First-principles data

According to r2SCAN+rVV10, a neutral C interstitial in Y6In2CO in Fm-3m (30-atom cell, from the pure elements) has a defect formation energy of 0.71 eV. According to optB88-vdW, ZrHfCN in P3m1 has a density of states within about 0.2 eV of the Fermi level of 0.237 states/eV per atom. According to N12, Ag substituting for Ca in pyrochlore Nb₂Ca₂O₇ (1 in every 8 substituted) has a net spin moment of the cell of 0.999 μB and a largest spin moment on one atom of 0.388 μB. At the DFT-LDA level, Ni substituting for Pb in rock-salt PbSe in Fm-3m (1 in 16) (remark: doubtful: it includes the strain energy of another functional's geometry) shows a substitution energy of 2.99 eV.